Simulation summary

Au₃Cu (No. 221), (001) in-plane biaxial strain of +1.5%; GGA-PBE; density: 16.30 g/cm³; mean distance to the nearest neighbour: 2.850 Å; shortest distance from Cu to its first shell of neighbours: 2.850 Å; longest distance from Cu to its first shell of neighbours: 2.903 Å; strain normal to the (001) plane: -2.235 %
BiO₄V (No. 65); GGA-PBEsol; density: 7.071 g/cm³; mean distance to the nearest neighbour: 1.942 Å; lattice constant a: 6.979 Å; lattice constant b: 7.037 Å; lattice constant c: 3.098 Å; mean distance from the Bi site to its 6 nearest neighbours: 2.292 Å; vs measured: BiO4V (pucherite, Pbcn): density = 6.57 g/cm³